Simulation summary

At the HSE06 + Boltzmann transport with a constant relaxation time level, Pt2NiGe (Fmmm, orthorhombic) (r2SCAN-relaxed structure, a < b < c) (remark: the same calculation in r2SCAN missed its lab check on Hall coefficients for a constant mean free path; the mean Hall coefficient's sign depends on the scattering that is assumed) shows an ordinary Hall effect (OHE) coefficient in a weak a-axis magnetic field at 295 K (negative for electrons) of 2.06 ×10⁻¹⁰ m³/C, an ordinary RH (B ∥ b, B → 0, 295 K) of 4.35 ×10⁻¹⁰ m³/C, an ordinary part of the weak-field Hall coefficient at 295 K for H//c (RH < 0 if electron-like) of -11.5 ×10⁻¹⁰ m³/C and a directional mean of the ordinary Hall coefficient for ωcτ ≪ 1 at 295 K (RH < 0 for electrons) of -1.71 ×10⁻¹⁰ m³/C.
At the r2SCAN + SOC + Boltzmann transport with a constant relaxation time level, CaGa2Al2 (I4/mmm) (r2SCAN structure) (remark: the same calculation in r2SCAN missed its lab check on Hall coefficients for a constant mean free path; the mean Hall coefficient's sign depends on the scattering that is assumed; so anisotropic that a polycrystal's value can lie far from the mean) shows an ordinary Hall effect (OHE) coefficient in a weak a-axis magnetic field at 295 K (negative for electrons) of 2.84 ×10⁻¹⁰ m³/C, an ordinary part of the weak-field Hall coefficient at 295 K for H//c (RH < 0 if electron-like) of -2.09 ×10⁻¹⁰ m³/C and a directional mean of the ordinary Hall coefficient for ωcτ ≪ 1 at 295 K (RH < 0 for electrons) of 1.19 ×10⁻¹⁰ m³/C.
At the PBEsol + Boltzmann transport with a constant mean free path level, LaAuSb (P63/mmc, hexagonal) (relaxed using the r2SCAN functional) (remark: the same calculation in r2SCAN missed its lab check; without dispersion, so weakly bound layers or chains may lie too far apart; its Fermi surface is small, so slight doping could change this greatly) shows an ordinary Hall effect (OHE) coefficient in a weak a-axis magnetic field at 295 K (negative for electrons) of 192 ×10⁻¹⁰ m³/C, an ordinary part of the weak-field Hall coefficient at 295 K for H//c (RH < 0 if electron-like) of 238 ×10⁻¹⁰ m³/C and a directional mean of the ordinary Hall coefficient for ωcτ ≪ 1 at 295 K (RH < 0 for electrons) of 207 ×10⁻¹⁰ m³/C.
According to PBEsol + Boltzmann transport with a constant mean free path, Pd2In3 (P-3m1, trigonal) (relaxed using the r2SCAN functional) (remark: the same calculation in r2SCAN missed its lab check) has an ordinary Hall effect (OHE) coefficient in a weak a-axis magnetic field at 295 K (negative for electrons) of 2.29 ×10⁻¹⁰ m³/C, an ordinary part of the weak-field Hall coefficient at 295 K for H//c (RH < 0 if electron-like) of 2.66 ×10⁻¹⁰ m³/C and a directional mean of the ordinary Hall coefficient for ωcτ ≪ 1 at 295 K (RH < 0 for electrons) of 2.42 ×10⁻¹⁰ m³/C.
At the r2SCAN + Boltzmann transport with a constant relaxation time level, δ′-NbN (P63/mmc, hexagonal) (relaxed using the r2SCAN functional) (remark: this method missed its lab check on Hall coefficients for a constant mean free path; a component's sign depends on the scattering that is assumed) shows an ordinary Hall effect (OHE) coefficient in a weak a-axis magnetic field at 295 K (negative for electrons) of 2.96 ×10⁻¹⁰ m³/C, an ordinary part of the weak-field Hall coefficient at 295 K for H//c (RH < 0 if electron-like) of 0.527 ×10⁻¹⁰ m³/C and a directional mean of the ordinary Hall coefficient for ωcτ ≪ 1 at 295 K (RH < 0 for electrons) of 2.15 ×10⁻¹⁰ m³/C.
According to PBEsol + Boltzmann transport with a constant mean free path, BaMg4Ge3 (P4/mmm, tetragonal) (relaxed using the r2SCAN functional) (remark: the same calculation in r2SCAN missed its lab check; the mean Hall coefficient's sign depends on the scattering that is assumed) has an ordinary Hall effect (OHE) coefficient in a weak a-axis magnetic field at 295 K (negative for electrons) of 36.3 ×10⁻¹⁰ m³/C, an ordinary part of the weak-field Hall coefficient at 295 K for H//c (RH < 0 if electron-like) of 2.56 ×10⁻¹⁰ m³/C and a directional mean of the ordinary Hall coefficient for ωcτ ≪ 1 at 295 K (RH < 0 for electrons) of 25.1 ×10⁻¹⁰ m³/C.
At the r2SCAN + SOC + Boltzmann transport with a constant relaxation time level, Ni5Sb2 (C2/m, monoclinic) (r2SCAN-optimized geometry with lattice parameters b < c < a) (remark: the same calculation in r2SCAN missed its lab check on Hall coefficients for a constant mean free path; the mean Hall coefficient's sign depends on the scattering that is assumed) shows a directional mean of the ordinary Hall coefficient for ωcτ ≪ 1 at 295 K (RH < 0 for electrons) of 0.476 ×10⁻¹⁰ m³/C.
At the HSE06 + Boltzmann transport with a constant relaxation time level, B11 TiCu (relaxed using the r2SCAN functional) (remark: the same calculation in r2SCAN missed its lab check on Hall coefficients for a constant mean free path; a component's sign depends on the scattering that is assumed) shows an ordinary Hall effect (OHE) coefficient in a weak a-axis magnetic field at 295 K (negative for electrons) of -1.30 ×10⁻¹⁰ m³/C, an ordinary part of the weak-field Hall coefficient at 295 K for H//c (RH < 0 if electron-like) of 0.952 ×10⁻¹⁰ m³/C and a directional mean of the ordinary Hall coefficient for ωcτ ≪ 1 at 295 K (RH < 0 for electrons) of -0.547 ×10⁻¹⁰ m³/C.